DFT results

r2SCAN gives Ca8RhAu2 [C2/m, No. 12] a bare intraband plasma frequency ħω_p of 2.90 eV, a smallest principal Drude plasma energy ħω_p of 2.61 eV, a lowest plasmon energy of 10.16 eV, a −ε1/ε2 at 633 nm of 0.54, a fraction of incident sunlight absorbed by an opaque specimen of 39 % and a luminous transmittance of a 10 nm thick film of 43 %.
r2SCAN predicts that MgAgZn [P-6m2, No. 187] has a bare intraband plasma frequency ħω_p of 7.59 eV, a smallest principal Drude plasma energy ħω_p of 6.79 eV, a lowest plasmon energy of 10.50 eV, a −ε1/ε2 at 633 nm of 1.3, a fraction of incident sunlight absorbed by an opaque specimen of 21 % and a luminous transmittance of a 10 nm thick film of 24 %.